Calculated properties

PBEsol on HSE06 geometries predicts that the H–Pd complex (H_i–Pd_Si) in c-elemental silicon (charge 0, spin 1/2, about C1 symmetry, nucleus: Pd with 1 H at 1.66 Å and 4 Si at 2.33 to 2.44 Å, part of the defect, 2.41 Å from the atom with the most spin) (remark: transition-metal guests' couplings missed their lab check; the orbital term is left out, and may be large) has an isotropic ¹⁰⁵Pd hyperfine coupling a of -1.21 MHz and a b(¹⁰⁵Pd) [A∥ = a + 2b] of -17.8 MHz.